* Sc2TiCo5B2 (space group No. 127): DFT (r2SCAN) bulk modulus B 178 GPa
* B15AsSe16 (space group Cm): r2SCAN+D4 bulk modulus B 43 GPa